Calculated properties

formula, system, theory, remark, ⁶⁷Zn quadrupole coupling C_Q (eQV_zz/h) [MHz]
low-density a-InGaZnO4 model with ρ = 5.53 g·cm⁻³, "Zn atom (bonded to 5 O at 1.92 to 2.41 Å), melt-quench model no. 2, without defects", HSE06 on r²SCAN geometries, such values missed their lab check; a learned potential made the glass, -18.6